DFT results

Within vdW-DF2, the PH₃/RuO₂(110) adsorption system with a bare substrate (coverage 0.85 per nm², intact) (remark: at best metastable, as a reacted form is lower in r2SCAN+rVV10) is found to have a shortest bond from adsorbate P to surface Ru of 2.44 Å.